DFT results

crystal	system	functional	remark	reaction energy from the separated reactants to the adsorbed products, before desorption [eV]
α-AlF3(01-12) carrying one AlF3 adspecies	ligand transfer F* + BCl3 → Cl* + BFCl2, which hands Cl to the added Al atom (originally bonded to 5 F; already with 2 Cl in place of as many F), 1.92 nm² cell	r2SCAN+rVV10	not checked against measurements; other bonds change too	0.04